| Compound | Space group | Functional | Remark | Formation energy [eV per atom] |
|---|---|---|---|---|
| SnGe2Se6 | C2/c | MACE-MPA-0+D3(BJ) (machine-learned potential) | - | -0.26 |
| CsGaBr3 | P-1 | DFT-LDA | doubtful: it includes the strain energy of another functional's geometry | -1.49 |